First-principles data

amorphous InGaZnO$_4$ with a low mass density of 5.24 g cm⁻³, O atom (bonded to 2 In, 1 Ga and 1 Zn; 3.28 Å from the defect) at an O vacancy holding one H (charge +1; as H on metal; the missing O was bonded to 2 In and 1 Ga; nearest metals In at 2.0 Å, Ga at 2.0 Å, In at 2.1 Å, Ga at 3.0 Å and In at 3.5 Å) by LAK on r2SCAN geometries (remark: such values missed their lab check; a learned potential made the glass) -> oxygen-17 quadrupolar coupling C_Q -1.97 MHz
amorphous oxide with a metal composition of In:Ga:Zn = 1:2:1, O atom (bonded to 1 In and 3 Ga; to 1 In and 2 Ga without the defect; 3.99 Å from the defect) at an O vacancy (charge +2; the missing O was bonded to 3 Ga; nearest metals Ga at 2.5 Å, Ga at 2.7 Å, Ga at 3.3 Å, Zn at 3.3 Å and Zn at 3.4 Å) by HSE06 on r2SCAN geometries (remark: such values missed their lab check; a learned potential made the glass; includes a lasting rearrangement of the glass) -> oxygen-17 quadrupolar coupling C_Q -3.50 MHz
amorphous indium gallium oxide with an atomic In:Ga ratio of 1:2, O atom (bonded to 3 Ga; 3.10 Å from the defect) at an O vacancy (charge +2; the missing O was bonded to 1 In and 2 Ga; nearest metals Ga at 1.7 Å, Ga at 1.9 Å, In at 2.2 Å, In at 3.2 Å and Ga at 3.5 Å) by LAK on r2SCAN geometries (remark: such values missed their lab check; a learned potential made the glass) -> oxygen-17 quadrupolar coupling C_Q 5.47 MHz
amorphous oxide with a metal composition of In:Ga:Zn = 2:1:3, O atom (bonded to 1 In, 1 Ga and 2 Zn at 1.89 to 2.52 Å), defect-free, melt-quenched sample 1 by HSE06 on r2SCAN geometries (remark: such values missed their lab check; a learned potential made the glass; the sign means little, as η is near 1) -> oxygen-17 quadrupolar coupling C_Q 3.47 MHz
Ga$_2$O$_3$ in the amorphous phase, O atom (bonded to 3 Ga at 1.80 to 1.89 Å), defect-free, melt-quenched sample 2 by r2SCAN with semicore states (remark: such values missed their lab check; a learned potential made the glass) -> oxygen-17 quadrupolar coupling C_Q 4.29 MHz
amorphous indium zinc oxide with an atomic In:Zn ratio of 1:2, O atom (bonded to 2 In and 2 Zn; 3.13 Å from the defect) at interstitial H (charge -1; as H on metal; nearest metals Zn at 1.6 Å, In at 1.9 Å, Zn at 2.7 Å, Zn at 2.8 Å and Zn at 2.8 Å) by HSE06 on r2SCAN geometries (remark: such values missed their lab check; a learned potential made the glass; the structure isn't a minimum in HSE06; usually not the lowest form at this charge) -> oxygen-17 quadrupolar coupling C_Q -3.09 MHz
amorphous In-Ga-Zn oxide (In:Ga:Zn = 4:2:3), O atom (bonded to 1 In, 1 Ga and 1 Zn; 2.89 Å from the defect) at interstitial H (charge +1; as a hydroxyl; nearest metals Zn at 2.3 Å, Zn at 2.4 Å, Zn at 2.8 Å, In at 2.9 Å and Zn at 2.9 Å) by r²SCAN (remark: such values missed their lab check; a learned potential made the glass; the sign means little, as η is near 1) -> oxygen-17 quadrupolar coupling C_Q -3.21 MHz, quadrupolar asymmetry parameter η$_Q$ 0.98
amorphous In-Ga-Zn oxide (In:Ga:Zn = 2:3:1), O atom (bonded to 2 Ga and 1 Zn; 3.07 Å from the defect) (the higher in coupling of 2 such) at an O vacancy holding one H (charge +1; as H on metal; the missing O was bonded to 1 In and 2 Ga; nearest metals Ga at 1.8 Å, In at 2.2 Å, Ga at 2.9 Å, Ga at 3.4 Å and Ga at 3.6 Å) by LAK on r2SCAN geometries (remark: such values missed their lab check; a learned potential made the glass; includes a lasting rearrangement of the glass) -> oxygen-17 quadrupolar coupling C_Q 5.43 MHz
amorphous oxide with a metal composition of In:Ga:Zn = 3:2:1, O atom (bonded to 3 In; 3.01 Å from the defect) at an O vacancy (charge 0; the missing O was bonded to 2 In and 1 Ga; nearest metals In at 1.7 Å, In at 1.8 Å, Ga at 2.4 Å, In at 3.0 Å and Ga at 3.4 Å) by r²SCAN (remark: such values missed their lab check; a learned potential made the glass) -> oxygen-17 quadrupolar coupling C_Q -3.71 MHz, quadrupolar asymmetry parameter η$_Q$ 0.81
amorphous oxide with a metal composition of In:Ga:Zn = 2:1:2, O atom (bonded to 3 In and 1 Zn at 1.96 to 2.36 Å), defect-free, melt-quenched sample 1 by HSE06 on r2SCAN geometries (remark: such values missed their lab check; a learned potential made the glass) -> oxygen-17 quadrupolar coupling C_Q 3.34 MHz
amorphous indium zinc oxide with an atomic In:Zn ratio of 1:1, O atom (bonded to 2 In and 2 Zn; 3.53 Å from the defect) at an O vacancy (charge 0; the missing O was bonded to 1 In and 3 Zn; nearest metals In at 1.5 Å, Zn at 1.7 Å, Zn at 2.4 Å, Zn at 2.4 Å and In at 3.4 Å) by r²SCAN (remark: such values missed their lab check; a learned potential made the glass) -> oxygen-17 quadrupolar coupling C_Q 2.43 MHz, quadrupolar asymmetry parameter η$_Q$ 0.29
amorphous Ga-Zn oxide (Ga:Zn = 2:1), O atom (bonded to 2 Ga and 1 Zn; 3.73 Å from the defect) at interstitial H (charge -1; as a hydroxyl; nearest metals Ga at 2.5 Å, Ga at 2.5 Å, Zn at 2.6 Å, Zn at 2.7 Å and Ga at 3.1 Å) by LAK on r2SCAN geometries (remark: such values missed their lab check; a learned potential made the glass; metals trap two of the electrons, and in HSE06 such forms are almost never as stable as charge +1; includes a lasting rearrangement of the glass) -> oxygen-17 quadrupolar coupling C_Q 4.24 MHz
amorphous In-Ga-Zn oxide (In:Ga:Zn = 1:3:2), O atom (bonded to 2 Ga and 1 Zn at 1.81 to 1.97 Å), defect-free, quenched sample 7 by LAK on r2SCAN geometries (remark: such values missed their lab check; a learned potential made the glass) -> oxygen-17 quadrupolar coupling C_Q 5.32 MHz
amorphous oxide with a metal composition of In:Ga:Zn = 1:1:4, O atom (bonded to 1 In, 1 Ga and 2 Zn; to 1 Ga and 2 Zn without the defect; 2.56 Å from the defect) at an O vacancy (charge +2; the missing O was bonded to 1 In, 1 Ga and 1 Zn; nearest metals Ga at 1.9 Å, In at 2.1 Å, Zn at 2.3 Å, Zn at 3.2 Å and Zn at 3.3 Å) by r²SCAN (remark: such values missed their lab check; a learned potential made the glass; includes a lasting rearrangement of the glass) -> oxygen-17 quadrupolar coupling C_Q 3.76 MHz, quadrupolar asymmetry parameter η$_Q$ 0.30
amorphous oxide with a metal composition of In:Ga:Zn = 10:1:1, O atom (bonded to 3 In; 3.07 Å from the defect) at an O vacancy holding one H (charge -1; as H on metal; the missing O was bonded to 4 In; nearest metals In at 2.2 Å, In at 2.4 Å, In at 2.5 Å, In at 2.6 Å and In at 2.6 Å) by LAK on r2SCAN geometries (remark: such values missed their lab check; a learned potential made the glass; it may ionize in a larger cell; metals trap two of the electrons, and in HSE06 such forms are almost never as stable as charge +1) -> oxygen-17 quadrupolar coupling C_Q 4.42 MHz
amorphous oxide with a metal composition of In:Ga:Zn = 5:1:3, O atom (bonded to 2 In, 1 Ga and 1 Zn; 2.69 Å from the defect) at interstitial H (charge -1; as H on metal; nearest metals Zn at 1.7 Å, In at 2.0 Å, In at 3.0 Å, Zn at 3.1 Å and In at 3.5 Å) by LAK on r2SCAN geometries (remark: such values missed their lab check; a learned potential made the glass; usually not the lowest form at this charge; the sign means little, as η is near 1) -> oxygen-17 quadrupolar coupling C_Q 2.28 MHz
amorphous oxide with a metal composition of In:Ga:Zn = 2:1:1, O atom (neighbours Ga at 1.88 Å (which has 4 O), Ga at 2.02 Å (5 O), In at 2.15 Å (6 O), In at 2.40 Å (6 O); 2.6 Å from the defect) at an O vacancy (charge +2; the missing O was bonded to 2 Ga and 1 Zn; nearest metals Zn at 2.0 Å, Ga at 2.2 Å, Ga at 2.3 Å, Ga at 2.5 Å and Ga at 3.3 Å) by LAK on r2SCAN geometries (remark: such values missed their lab check; a learned potential made the glass; the sign means little, as η is near 1) -> oxygen-17 quadrupolar coupling C_Q -2.63 MHz, quadrupolar asymmetry parameter η$_Q$ 0.93
amorphous indium gallium oxide with an atomic In:Ga ratio of 1:5, O atom (bonded to 2 In and 2 Ga at 1.83 to 2.54 Å), defect-free, melt-quenched sample 1 by LAK on r2SCAN geometries (remark: such values missed their lab check; a learned potential made the glass) -> oxygen-17 quadrupolar coupling C_Q -3.02 MHz
amorphous oxide with a metal composition of In:Ga:Zn = 4:1:1, O atom (bonded to 3 In and 1 Zn; 3.55 Å from the defect) at an O vacancy (charge +2; the missing O was bonded to 2 In and 2 Ga; nearest metals Ga at 2.2 Å, In at 2.3 Å, In at 2.5 Å, Ga at 2.8 Å and Zn at 3.3 Å) by r²SCAN (remark: such values missed their lab check; a learned potential made the glass; includes a lasting rearrangement of the glass) -> oxygen-17 quadrupolar coupling C_Q 3.14 MHz, quadrupolar asymmetry parameter η$_Q$ 0.68
amorphous oxide with a metal composition of In:Ga:Zn = 1:1:2, O atom (bonded to 2 In and 2 Zn; to 2 In and 1 Zn without the defect; 2.89 Å from the defect) at an O vacancy (charge +2; the missing O was bonded to 2 In and 2 Zn; nearest metals Zn at 2.0 Å, In at 2.4 Å, In at 2.4 Å, Zn at 3.0 Å and Ga at 3.4 Å) by HSE06 on r2SCAN geometries (remark: such values missed their lab check; a learned potential made the glass; includes a lasting rearrangement of the glass) -> oxygen-17 quadrupolar coupling C_Q -2.31 MHz
amorphous indium zinc oxide with an atomic In:Zn ratio of 5:1, O atom (bonded to 4 In; 3.99 Å from the defect) at an O vacancy (charge 0; the missing O was bonded to 4 In; nearest metals In at 2.0 Å, In at 2.1 Å, In at 2.3 Å, In at 2.4 Å and In at 3.5 Å) by LAK on r2SCAN geometries (remark: such values missed their lab check; a learned potential made the glass; it may ionize in a larger cell) -> oxygen-17 quadrupolar coupling C_Q -0.99 MHz
amorphous In-Ga-Zn oxide (In:Ga:Zn = 3:1:2), O atom (bonded to 3 In and 1 Zn at 1.93 to 2.15 Å), defect-free, quenched sample 7 by HSE06 on r2SCAN geometries (remark: such values missed their lab check; a learned potential made the glass; the sign means little, as η is near 1) -> oxygen-17 quadrupolar coupling C_Q 0.34 MHz
amorphous oxide with a metal composition of In:Ga:Zn = 2:2:1, O atom (bonded to 1 In and 2 Ga at 1.85 to 2.15 Å), defect-free, melt-quenched sample 1 by r²SCAN (remark: such values missed their lab check; a learned potential made the glass) -> oxygen-17 quadrupolar coupling C_Q 4.32 MHz, quadrupolar asymmetry parameter η$_Q$ 0.72